LaCoAl4 (Pmma)
functional: r²SCAN
absorption of a small sphere in water (400 to 700 nm): 11 μm²/μm³
absorption of a small sphere in water (700 to 1350 nm): 2.9 μm²/μm³

CaBO3H (P21)
functional: r²SCAN
electron density of states mass: 0.54 m_e
effective density of conduction states at 300 K: 1e+19 per cm³
distance to the next conduction band: 0.82 eV
hole mass: 2.3 m_e
hole density of states mass: 3.4 m_e
effective density of valence states at 300 K: 1.5e+20 per cm³

In3AuAg2Ca3 (P-62m)
functional: r²SCAN
shear modulus: 17.0 GPa
Young's modulus: 46.1 GPa
Poisson ratio: 0.36
density: 6.68 g/cm³
hydrostatic bulk modulus: 52.3 GPa
universal anisotropy index: 5.6

HfPTe (Immm)
functional: r²SCAN
electrons per atom (filled shells, Te 5p): 4.3
band centre from the Fermi level (filled shells, Te 5p): -2.92 eV

AlNi (C2/m)
functional: r²SCAN
quadrupole coupling size (Al): 3.43 MHz
highest NQR line (Al): 1.01 MHz

PdTe (R-3m)
functional: r²SCAN+rVV10
states at the Fermi level per eV per atom of its element (Pd 4d): 0.26
states at the Fermi level per eV per atom of its element (Te 5s): 0.023
states at the Fermi level per eV per atom of its element (Te 5p): 0.63

ZnAu2Ba8 (P1)
functional: r²SCAN
net spin moment (with spin-orbit coupling): 0.35 μB per formula unit

HgCsHF6 (Cm)
functional: HSE
calculated band gap: 2.01 eV

Rb3Pd2F7 (I4/mmm)
functional: r²SCAN
hole mass (in the ab plane): 1.9 m_e

CuPt6Mg5 (Immm)
functional: r²SCAN
plasma frequency: 6.23 eV
rms Fermi velocity: 9.18 ×10⁵ m/s
resistivity times mean free path: 12.2 ×10⁻¹⁶ Ω m²
lowest plasma frequency: 5.85 eV
highest plasma frequency: 6.78 eV
resistivity times mean free path along best axis: 10.7 ×10⁻¹⁶ Ω m²

HfRhBa2O6 (Fm-3m)
functional: r²SCAN
permittivity at 633 nm (ε1): 5.6
permittivity at 633 nm (ε2): 1.5

WTa10 (C2/m)
functional: r²SCAN
reflectance (450 nm): 43 %
reflectance (550 nm): 40 %
reflectance (633 nm): 46 %
reflectance (650 nm): 51 %

6H-BaTcO3 (P63/mmc)
functional: r²SCAN shifted to the HSE06 gap
refractive index at 589 nm (across c): 2.64
refractive index at 589 nm (along c): 2.85

IrRb2Br2F4 (I4/mmm)
functional: r²SCAN
energy above hull: 30 meV/atom
cohesive energy: 3.61 eV/atom
density: 4.86 g/cm³
formation energy with spin-orbit coupling: -1.982 eV/atom

pyrite-type OsO2
functional: r²SCAN
unscreened plasma energy of free electrons: 3.23 eV
lowest plasmon: 2.80 eV
width of clear window above plasmon: 0.45 eV
plasmonic quality −ε1/ε2 at 633 nm: 1.8
sunlight absorbed by an opaque piece: 31 %
daylight through a 10 nm film: 63 %

K3MgCO7P (Pmmn)
functional: r²SCAN shifted to the HSE06 gap
onset of direct absorption at 1 per μm: 7.75 eV
calculated onset above band gap: 1.17 eV
onset of direct absorption at 10 per μm: 8.38 eV
direct absorption at 589 nm: 0.00 per μm
efficiency of an ideal solar cell 0.5 μm thick by direct absorption: 0.0 %

Ba3TeSe2 (P-3m1)
functional: r²SCAN+rVV10
bulk modulus: 38 GPa

GaZnCoMn (I-42m)
functional: r²SCAN
magnetic moment: 1.01 μB per atom

Sn3Ag3Sc2 (Pmmm)
functional: r²SCAN
elastic constant (C44): 29.5 GPa
elastic constant (C55): 46.5 GPa
elastic constant (C66): 38.1 GPa

Au6PdBa12 (R-3)
functional: r²SCAN
electrons per atom (filled shells, Ba 5p): 6.0
band centre from the Fermi level (filled shells, Ba 5p): -14.62 eV
electrons per atom (filled shells, Pd 4d): 9.7
band centre from the Fermi level (filled shells, Pd 4d): -3.31 eV
electrons per atom (filled shells, Au 5d): 9.8
band centre from the Fermi level (filled shells, Au 5d): -4.83 eV

Mg2Au3Ga (P-3m1)
functional: r²SCAN
permittivity at 633 nm (ε1): -27
permittivity at 633 nm (ε2): 27

Sc8P3NS3 (R-3m)
functional: r²SCAN
formation energy: -1.79 eV per atom

AlNi4Mg3 (P4/mmm)
functional: r²SCAN
width of hyperbolic range: 0.00 eV
mean interband ε2 from 800 to 2500 nm: 28

PuYbGe2O7 (C2)
functional: r²SCAN+U
magnetisation: 0.30 T
spin polarisation at Fermi level: 100 %

NiTlCsF6 (Imma)
functional: r²SCAN+U
calculated band gap: 2.21 eV

Gd2Fe12P7 (Pm)
functional: r²SCAN
states at the Fermi level: 0.47 per eV per atom

InPd6Ge (P4/mmm)
functional: r²SCAN
quadrupole coupling size (Ge): 2.80 MHz
highest NQR line (Ge): 0.467 MHz

Sn3AuSb2 (Immm)
functional: r²SCAN+rVV10
interband ε2 (0.5 eV): 111
interband ε2 (0.75 eV): 95
interband ε2 (1 eV): 84
interband ε2 (1.25 eV): 61
interband ε2 (1.5 eV): 44
interband ε2 (2 eV): 23

YNi4Pd8 (I4/mmm)
functional: r²SCAN
mean Bader charge (Y): 1.88 e
mean Bader charge (Ni): 0.18 e
mean Bader charge (Pd): -0.32 e

GaAg5Pd2 (Pbam)
functional: r²SCAN
permittivity at 633 nm (ε1): -13
permittivity at 633 nm (ε2): 8.7

GdDyCu2O2Se2 (P4mm)
functional: r²SCAN
remark: 4f levels left out
calculated band gap: 1.74 eV

NbZrHf2N (P4/mmm)
functional: r²SCAN
nearest neighbours (Hf–N): 2.21 Å
nearest neighbours (Zr–N): 2.27 Å
nearest neighbours (Zr–Nb): 3.13 Å